Simulation summary

| compound | symmetry | system | theory | result |
|---|---|---|---|---|
| orthorhombic GaAl2Sb3 | Imm2, orthorhombic | uniaxial strain ∥ [010]: -1% | AM05 | direction-averaged hole mass m_h (harmonic mean) 0.116 m_0 |
| Ga4P3As | I-42m | - | DFT (r2SCAN) | direction-averaged hole mass m_h (harmonic mean) 0.203 m_0; modulus of rigidity (Hill average) 55.36 GPa; E_Hill 136.3 GPa; c11 136.6 GPa; c12 58.17 GPa |